DFT results

GGA-PBEsol gives NiMo (space group P4/mmm) (on the lattice of NiFe) a magnetization M of 0.00 μB/atom. GGA-PBE predicts that Lu2Fe3Co4B3 (space group P6/mmm, no. 191) has a magnetization M of 0.59 μB/atom. vdW-DF-cx gives CoPd2Ni3 (space group Amm2, no. 38) (-3.6% biaxial strain in the (001) plane) a magnetization M of 0.73 μB/atom. r²SCAN gives LiFe5O4F8 (space group Cmmm, no. 65) a magnetization M of 0.28 μB/atom.